DFT results

compound & system & functional & remark & log₁₀ of the forward rate constant k$_f$ (s⁻¹) at 200 °C & log₁₀ of the forward rate constant k$_f$ (s⁻¹) at 300 °C & log₁₀ of the forward rate constant k$_f$ (s⁻¹) at 400 °C & base-10 logarithm of the reaction probability per incident gas molecule at 300 °C, if not blocked by the layer \\
\hline
the reaction Ru(CO)4* → Ru(CO)3* + CO* on Ru(0001) precovered with 5.9 O per nm² & 1.02 nm² cell & harmonic transition-state theory on r2SCAN+rVV10//rev-vdW-DF2 & the same calculation in rev-vdW-DF2 missed its lab check on clean surfaces' barriers; the layer rearranges into a higher form than its reference, and a lower one may exist; may be too fast, as any rise to the separated fragments isn't counted & 10.5 & 10.9 & 11.1 & 0.0 \\